Calculated properties

GGA-PBEsol run on In3AlO6 (P-6m2), (11-20) surface, 3.4 Å film finished: surface energy γ = 0.87 J m-2
GGA-PBEsol run on MgCu2SiS2Se2 (Fmm2), (110)-oriented surface, 8.3 Å film finished: surface energy γ = 0.71 J m-2
r²SCAN run on Y3AlSe2 (Immm), (001)-oriented surface, 19.0 Å film finished: surface energy γ = 1.05 J m-2
r²SCAN run on Hf2Zr2C3 (P-1), (001)-oriented surface, 11.2 Å film finished: surface energy γ = 2.16 J m-2
MACE-MPA-0 (machine-learned potential) run on ZnHfN2 (I-42d), (110)-oriented surface, 5.0 Å film finished: surface energy γ = 1.63 J m-2
TM run on MgLaNi2Ga2 (P-3m1), (11-20)-oriented surface, 8.4 Å film (remark: doubtful: it includes the strain energy of another functional's geometry) finished: surface energy γ = 1.54 J m-2
DFT-LDA run on USiS (P4/nmm), (100) surface, 5.6 Å film (remark: doubtful: it includes the strain energy of another functional's geometry) finished: surface energy γ = 1.89 J m-2
LDA+U run on Rb2VF2Cl4 (C2/m), (110)-oriented surface, 5.6 Å film (remark: doubtful: it includes the strain energy of another functional's geometry) finished: surface energy γ = 0.13 J m-2